DFT results

At the HSE06 ΔSCF on r2SCAN+rVV10 geometries level, a C atom (in C11H13Hf; bonded to H, 2 C and Hf; one of 10 alike) of reacted HfCp2Me2 (split into C11H13Hf (on O) and CH3 (on Si)) on dried a-SiO2 slab with a free OH coverage of 1.4 nm⁻² and strained Si exposed at the surface (surface coverage 0.69 nm⁻²) (remark: its lab check passed, but had no case like this; one small patch, and a learned potential made the glass; the surface is metastable, as it has a lower form; other products may be lower) shows an EB(C 1s) (adsorbate-free surface E_vac = 0, calibrated to one experimental line) of 290.32 eV.